DFT results

formula	functional	ΔE (vs. Cm phase) [meV per atom]
2H-SiGe	DFT (PBEsol)	19.36